Calculated properties

At the RPBE//rev-vdW-DF2 level, the elementary step Si$_{2}$H$_{6}$* → SiH$_{3}$SiH$_{2}$* + H* on the F-precovered (5.1 per nm²) Si-terminated IrSi(011) surface, axes b < a < c (slab area 1.57 × 10⁻¹⁴ cm² per cell) (remark: the clean surface's value is doubtful) shows a ΔE$_{TS}$ relative to the clean surface (gas-phase reference for both) of -0.19 eV.

According to HISS, N_O near the interface of an a-SiO$_{2}$ layer on a-InGaZnO$_{4}$ (model #2) (z = 1.5 Å into amorphous InGaZnO$_{4}$, with z = 0 at interface 1) (remark: one site in one model; shallow levels aren't counted; includes a wider rearrangement of the stack; a more oxidized form may be more stable) has a q(E$_{F}$ = E$_{VBM}$), a-InGaZnO$_{4}$ of 5 e.

At the LAK level, oxygen vacancy in TiN(001)/a-Ta$_{2}$O$_{5}$/TiN(001) stack (+5.2 O/nm²) (site in the amorphous Ta$_{2}$O$_{5}$ film with 2 Ta bonds, 6.8 Å from the electrode's outermost plane at interface 2, 8.6×10¹³ cm⁻²) (remark: one site in one model; includes a wider rearrangement of the stack; a lone defect's would differ; not checked against measurements) shows a defect formation energy at the electrode Fermi level, referenced to O$_{2}$ molecules of 3.73 eV, a scavenging energy of this site's O into the electrode onto an inner N site, the displaced N moving towards or into the interface (negative if favorable) of 4.07 eV, an oxygen scavenging energy of this site, with the O filling an existing N vacancy of the electrode (negative = favorable) of -0.87 eV and an energy to move O from this site to the nearer interface (negative if favorable) of 0.36 eV.

At the HSE06 ΔSCF level, an O atom (bonded to 4 Al at 1.86 to 2.18 Å; 4.3 Å from the defect's centre; 3.1 Å into the amorphous Al2O3 from the interface at the Si face (0001) of 4H-SiC) at an O vacancy (charge 0; 5.3 Å into the amorphous Al2O3 from the interface at the C face (000-1) of 4H-SiC) in a stack of Al$_{2}$O$_{3}$/4H-SiC(0001) interface (remark: atoms' shifts narrowly missed their lab check; one small model of the interface) shows an E$_{B}$(O 1s, with defect) − E$_{B}$(O 1s, same atom without defect) of 0.96 eV.